DFT results

When a Co-on-Pt substitution in Ba₆PtNi (P3̄1c) (1 out of 4) is calculated with SCAN+rVV10 (remark: doubtful: it includes the strain energy of another functional's geometry), the substitutional energy is 3.80 eV.
We ran r²SCAN+SOC on the (101̄0) Zr₆CN₂ surface (P3̄1m) (film thickness 9.8 Å) and found that its E_vac − E_F is 3.07 eV.
When a neutral vacancy on the In sublattice (next to 1 Ga, 1 S and 2 Se) in In₃GaSe₂S₂ (Cm) (24-atom simulation cell) is calculated with HSE06+D3(BJ), the calculated max. energy gap near E_F is 1.503 eV, the calculated E_LUMO − E_HOMO is 0.057 eV, the cell spin magnetic moment is 1 Bohr magnetons and the largest on-site spin moment is 0.270 Bohr magnetons.
When Pt substituting for Pd (12-fold site) in La3Pd5Si (C2/m) (1 in 20) is calculated with rVV10, the N(E) within ~0.4 eV of E_F is 0.527 states/eV per atom.
We ran LDA on a (100) film of Pd4Au4Bi (about 9 Å thick (on the ordered crystal's own axes)) and found that its E_vac − E_F is 4.88 eV.
When the (112̄0) 1T-PdSe₂ surface (film thickness 3.8 Å) is calculated with LDA, the calculated bandgap is 0.00 eV. In experiments on PdSe2 (orthorhombic, Pbca), the band gap is 0.4 eV (polycrystal, thermal gap, p-type).
When BaB₂SiSe₆ (P1) is calculated with HSE06, the calculated max. energy gap near E_F is 3.149 eV and the calculated E_LUMO − E_HOMO is 3.149 eV.
We ran r2SCAN on BaSiSe₃ (C2/m) and found that its formation energy is -1.33 eV per atom.
When an In-on-Sn substitution in Mg₂CoSn (P6₃/mmc) (1 out of 8) is calculated with HSE06 (remark: doubtful: it includes the strain energy of another functional's geometry), the substitutional energy is 0.70 eV.
We ran PET-OMat-S (machine-learned potential) on Ni₃PtTiSi₃ (Cmm2) and found that its volume per atom is 12.8 Å³/atom.
When a nanosheet of TiTe (P4/nmm) (3-layer slab) is calculated with rVV10, the energy of cleavage is 0.57 J m-2.
We ran HSE06 on a neutral Si-on-Ge antisite defect (site 8 of 9) in Ge₉Si₅ (Cm) (42-atom cell, Si-rich growth conditions) (remark: doubtful: it includes the strain energy of another functional's geometry) and found that its defect formation energy is 0.03 eV.
We ran HSE06 on Fe substituting for Ir (site 1 of 3) in La2Ir4RhGe3 (C222) (1 in 12) (remark: doubtful: it includes the strain energy of another functional's geometry) and found that its substitutional energy is 2.71 eV.
We ran HSE06 on Y₃IrNi₂Al₃ (P6̄2m) and found that its N(E) within ~0.4 eV of E_F is 0.578 states/eV per atom.
We ran r2SCAN on the (110) VWGe₄ surface (P4/mmm) (film thickness 9.3 Å) and found that its specific surface energy is 1.71 J m-2.
We ran LDA on BaCrS₃ (P6₃/mmc) and found that its N(E) within ~0.4 eV of E_F is 0.603 states/eV per atom, its near-E_F spin polarization is 53.66 % and its largest on-site spin moment is 1.795 Bohr magnetons.
We ran HISS on Co₂Ni₃Ru₃Ge₂Si₆ (P1) and found that its N(E) within ~0.4 eV of E_F is 0.141 states/eV per atom.
We ran HSE06 on a neutral Mg-on-P antisite defect in a sheet of CaMgP₂Se₆ (30-atom simulation cell) (remark: doubtful) and found that its electron affinity is 5.88 eV.
When MoCo₃Si₄ (R3) is calculated with WC, the N(E) within ~0.4 eV of E_F is 0.753 states/eV per atom.
We ran PBEsol on Ag₂ZrCl₆ (R3̄) and found that its lattice constant a is 6.588 Å, its lattice constant c is 17.51 Å, its crystal density is 3.933 g/cm3, its average nearest-neighbor distance ⟨d_NN⟩ is 2.493 Å and its minimum interatomic distance is 2.468 Å.
When Ag₂SiS₃ (Cmc2₁) is calculated with DD-r²SCANH, the calculated bandgap is 2.64 eV.
When the (001) AuAl surface (P4/nmm) (film thickness 10.5 Å) is calculated with PET-OMAD-S (machine-learned potential), the specific surface energy is 1.05 J m-2.
When the (101) BaAl₂Te₄ surface (P4/nbm) (film thickness 13.1 Å) is calculated with HISS, the valence band maximum below the vacuum level is 6.08 eV.
We ran r²SCAN+SOC on the (101̄0) SrAu₂AgZn₂ surface (P3̄m1) (film thickness 11.6 Å) and found that its calculated bandgap is 0.00 eV.